HfCrP, slab model of the (001) surface, around 8 angstroms thick, outermost hafnium swapped out for zirconium / DFT-r2SCAN / DOS within ~0.2 eV of EF 0.623 states/eV per atom
Hf4VC5, slab model of the (001) surface, parent-cubic {100} orientation, thickness of about 11 Å, with replacement of the outermost carbon by silicon / DFT-r2SCAN (remark: doubtful) / DOS within ~0.2 eV of EF 0.459 states/eV per atom
LiRuO3 (space group Pnma), (100) surface, 10.3 Å film / DFT-PBEsol / DOS within ~0.2 eV of EF 0.618 states/eV per atom
tetragonal RuIr4 (space group #87), (100) slab, d_slab = 9.0 Å / DFT (LDA) / DOS within ~0.2 eV of EF 1.240 states/eV per atom